compound	space group	case	method	remark	theoretical VBM–CBM gap [eV]
La$_{3}$FeC$_{3}$	Cmcm	(010) surface plane, d$_{slab}$ = 10.6 Å	PBEsol+DMFT	-	0.0
cesium peroxide	Cmce	(110) surface plane, d$_{slab}$ = 15.9 Å	HSE06	-	2.0
TaRu	Cmmm	(010) surface plane, d$_{slab}$ = 10.1 Å	PBEsol	-	0.0
CsBC2F8	P21/m	(010) surface, 7.5 Å film	HSE06	-	7.6
CaLaNiCu	Amm2	-	HSEsol	-	0.0
Sr$_{2}$AlGeAs	P2$_{1}$/m	-	AM05	doubtful: the gap is so narrow that the bands may be crossed or inverted	0.1
Pd$_{8}$AuSn$_{6}$	R$\bar{3}$	(10$\bar{1}$1) surface plane, d$_{slab}$ = 12.4 Å	HSE06	-	0.0
CuAgCdGeSTe$_{3}$	P1	-	HSE06	-	0.7
BaPbHfNbO$_{6}$	F$\bar{4}$3m	-	PBEsol	-	0.0
Ga3B2P3Sb2	R3m	-	r2SCAN+SOC	-	0.0
Mg$_{2}$Ag$_{3}$In	P$\bar{3}$m1	(10$\bar{1}$0) surface plane, d$_{slab}$ = 16.2 Å	HSE06	-	0.0
CaNi2P4	Fddd	(010) surface, 11.5 Å film	r2SCAN+rVV10	-	0.0
Hg$_{2}$Zn$_{2}$S$_{3}$Te	P3m1	(11$\bar{2}$0) surface plane, d$_{slab}$ = 10.1 Å	HSE06	-	1.4
V$_{4}$MoPt$_{5}$	P4/mmm	(110) surface plane, d$_{slab}$ = 5.7 Å	r2SCAN	-	0.0
Cd$_{2}$HgSSe$_{2}$	Cmc2$_{1}$	(010) surface plane, d$_{slab}$ = 11.0 Å	sX-LDA	-	1.5
GeAs$_{2}$Te$_{4}$	C2/m	-	HSE06	-	0.5